Calculated properties

compound	case	theory	remark	infrared band strength per cell, summed over the two in-plane axes [km/mol]
otherwise H-covered Si(001)-2×1	band of the scissor of SiH2 bonded to Ge and Si (one mode per cell) at the reacting site after the step Si2H6(g) → Si2H5* + H* (at the two atoms of one dimer (bare Si and bare Ge)), 2.4 nm² cell	PBEsol	not checked against measurements; the product may have lower forms; rough, from few k-points	6.9